YMnIr2Al in I-4m2 by r2SCAN (remark: not the ground state) -> ΔH_f -0.76 eV per atom
Cd2MgSSe2 in Immm, #71 by r2SCAN -> V/N 21.4 Å³/atom
MgAl2GeN4 in Pm by SevenNet-0 (machine-learned potential) -> lowest ω_opt(Γ) (< 0 if imaginary) 164.8 1/cm
scheelite-type scandium orthovanadate, under biaxial strain of +1.5% in the (001) plane by SevenNet-0+D3(BJ) (machine-learned potential) -> strain energy 4.291 meV/atom, mean in-plane stress σ_∥ (positive = tensile) 4.171 GPa
ordered In0.4Ga0.2Al0.4P in R3m, #160, under 1 GPa by B1WC -> theoretical band-gap energy 1.97 eV
ZrNbMo in P3m1 by r2SCAN+rVV10 -> V/N 18.5 Å³/atom
Cd2Rb2F4BrCl in I4mm, #107, under 0.5 GPa by MACE-MPA-0+D3(BJ) (machine-learned potential) -> V/N 24.0 Å³/atom
ZnCsSbBr6 in P312, #149 by PET-OMat-S (machine-learned potential) -> second-order elastic constant C44 4.18 GPa, largest normal-mode wavenumber at the simulation cell's Brillouin-zone center 181.3 1/cm, Poisson's ratio (Voigt–Reuss–Hill average) 0.330, longitudinal wave velocity of the polycrystalline aggregate 2.221 km s⁻¹, speed of sound (shear waves, polycrystal) 1.118 km s⁻¹, θ_D^el 108.6 K
TaRu3 in I4/mmm, on the lattice of WRu3 by rev-vdW-DF2 -> density of electronic states g(E) within roughly 0.2 eV on either side of the Fermi level 0.989 states/eV per atom, Fermi velocity averaged over the Fermi surface 4.679 10⁵ m/s
FeC4O4 in Ibam by r2SCAN+rVV10 -> theoretical E_g (direct) 2.438 eV
Rb5HBr3F in Cm, #8, lattice fixed to that of Cs5HBr3F by RS-DDH -> theoretical band-gap energy 5.75 eV
Al2PAs in R-3m, +0.8% biaxial strain in the (0001) plane by r2SCAN -> lowest ω_opt(Γ) (< 0 if imaginary) 81.54 1/cm
Cu2RuNb in P4/mmm, #123 by SCAN -> theoretical band-gap energy 0.00 eV
MgBa4S5 in R-3m, #166 by LDA -> average electron effective mass 0.40 m_0
Ba3As2 (tribarium diarsenide) in P-3m1, #164 by WC -> ΔH_f -1.20 eV per atom
GaLi3 in Fm-3m, #225 by HSE06 (remark: doubtful: it includes the strain energy of another functional's geometry) -> ΔH_f -0.21 eV per atom
Mn2AlGe in I4mm by r2SCAN (remark: doubtful: the cells may be in different spin or electronic states, so their differences needn't come from the stated change; without LO-TO splitting) -> highest optical phonon frequency at Γ 439 1/cm
MoPt2-type Pt2W, under biaxial strain of +1% in the (001) plane by r2SCAN+D3(BJ)-ATM -> density of electronic states g(E) within roughly 0.2 eV on either side of the Fermi level 0.538 states/eV per atom, Fermi velocity averaged over the Fermi surface 5.778 10⁵ m/s, strain energy 5.762 meV/atom, mean in-plane stress σ_∥ (positive = tensile) 6.004 GPa
ZnCo2Ge2 in P-3m1, #164 by vdW-DF-C09 -> density of electronic states g(E) within roughly 0.2 eV on either side of the Fermi level 0.736 states/eV per atom
La2Fe2AlSiC in Cm by HSE06 -> longitudinal wave velocity of the polycrystalline aggregate 5.123 km s⁻¹, speed of sound (shear waves, polycrystal) 2.974 km s⁻¹, θ_D^el 374.4 K
hcp aluminium, shear strain of +3.6% between the [1-100] and [0001] directions by r2SCAN -> mean nearest-neighbor separation 2.792 Å, shortest Al–neighbor distance in the first coordination shell 2.792 Å, distance from aluminum to the furthest atom in its first coordination sphere 2.889 Å
Zn3NCl2I in Pm, #6 by PBEsol -> theoretical E_g (direct) 1.367 eV
PtCu2Ga in P4/mmm by HSE06 -> bulk elastic modulus 163 GPa
TaNb4C2N3 in P-6m2, #187 by r2SCAN -> density of electronic states g(E) within roughly 0.2 eV on either side of the Fermi level 0.419 states/eV per atom